formula  case  method  remark  result
M-phase (P21/c) Hf0.5Zr0.5O2 (010) film with 6 layers of metal ions and vacuum on both sides  Hf/Zr alternating plane by plane, after adsorption of 2 HF per side per 27 Å² cell  r²SCAN+rVV10  not checked against measurements; sensitive to the arrangement of H  abs. face-to-face vacuum-level offset 0.01 eV; ionization energy shift with respect to the bare film (referenced to the bulk band edge, average of both faces) -0.58 eV
initially bare W(110), then modified (added Cl: 4.7 per nm²)  recoil ejection of WCl from the surface, kick along the outward normal to the group WCl as a whole with ligands that it shared with its neighbours, which has 10 W-W, 1 W-Cl and 2 Cl-W bonds to the surface and whose W lies 1.83 Å below the highest atom, 0.85 nm² cell at 0 K  PBEsol on r²SCAN geometries  the same calculation in r2SCAN missed its lab check on differences between elements' cohesive energies  unrelaxed binding energy of WCl (cost of removal as a neutral unit, all atoms fixed) 11.75 eV
gaseous SiMe2F(NHSiMe3)  name: fluorodimethyl(trimethylsilylamino)silane  ωB97X-D3(BJ)  -  charge of the central silicon atom in the Hirshfeld scheme 0.47 e; net charge on each methyl ligand from Hirshfeld population analysis -0.07 e; Hirshfeld atomic charge of F -0.22 e; Hirshfeld charge on the trimethylsilylamido ligand -0.10 e
AlN in the flat-layer P6_3/mmc-type hexagonal structure (planarity imposed), 8.33% of cation sites occupied by Sc  wz (0001) in-plane lattice, ε∥ = -3%, 1 SQS, Al44Sc4N48  r2SCAN  not checked against measurements  total energy relative to the wurtzite-structure film 645.2 meV per formula unit
amorphous InGaZnO4 of low density (5.24 g/cm³)  H atom (neighbours Ga at 1.64 Å (which has 3 O), Ga at 1.90 Å (3 O); nearest O at 2.71 and 2.73 Å) at an O vacancy holding two H (charge +2; as one H on metal and a hydroxyl; the missing O was bonded to 2 Ga and 1 Zn; nearest metals Ga at 1.7 Å, Ga at 1.9 Å, In at 4.0 Å, Ga at 4.0 Å and Zn at 4.2 Å)  LAK on r²SCAN geometries  such values missed their lab check, which had only other elements; a learned potential made the glass  nuclear quadrupole coupling constant C_Q of ²H 0.081 MHz; EFG tensor asymmetry 0.15
amorphous 10:1:1 indium-gallium-zinc oxide  O atom (bonded to 2 In and 1 Zn at 1.87 to 2.32 Å), non-defective cell, melt-quench realization 1  r²SCAN with semicore states  such values missed their lab check; a learned potential made the glass  nuclear quadrupole coupling constant C_Q of ¹⁷O 5.25 MHz
gaseous bis(acetylacetonato)palladium (Pd(acac)2)  C atom (bonded to 3 H and C; one of 4 alike), isolated gas-phase molecule  r²SCAN on r²SCAN+rVV10 geometries  -  ground-state Bader charge of C -0.05 e; Bader atomic charge q(C) in the core-hole final state, hole charge counted -1.12 e
SiCl overlayer on Rh(211)  periodic surface cell of 1.07 square nanometres  rev-vdW-DF2  the surface itself rearranges; at best metastable in rev-vdW-DF2  WF at 10.3 per nm² 5.32 eV; average QTAIM (Bader) charge per adsorbate at 10.3 nm⁻² 0.70 e